Simulation summary

4H-SiC, Be_C center, 4H polytype, charge -1, spin 1/2, on the quasi-cubic site of C, about Cs symmetry, nucleus: C with 4 Si at 1.88 to 1.92 Å, 3.08 Å from the atom with the most spin, mean of 2 alike by DD-PBE0 on HSE06 geometries -> ¹³C Fermi contact term a 25.2 MHz, anisotropic ¹³C HFC A_aniso (A∥ = A_iso + 2A_aniso) 8.53 MHz, ∫(ρ↑ − ρ↓) dV over the atom's Voronoi cell 0.080 electrons
cubic diamond (C), (Mg_C + As_C) complex, charge 0, spin 1/2, about C3v symmetry, nucleus: C with 4 C at 1.53 to 1.54 Å, 6.1 Å from the atom with the most spin, mean of 3 alike by DD-PBE0 on HSE06 geometries -> ¹³C Fermi contact term a 6.99 MHz, anisotropic ¹³C HFC A_aniso (A∥ = A_iso + 2A_aniso) 0.76 MHz, ∫(ρ↑ − ρ↓) dV over the atom's Voronoi cell 0.005 electrons